First-principles data

r2SCAN+rVV10 predicts that adsorbed RuO4 on 4H-SiC(0001):H with every surface Si site bearing one H (coverage 1.02 × 10¹⁴ cm⁻², molecular state) (remark: at best metastable, as a reacted form is lower in r2SCAN+rVV10) has a shortest nonbonded distance from Ru of the adsorbed species to H of the substrate surface of 3.23 Å and a largest change in Ru-O bond length on adsorption of 0.002 Å.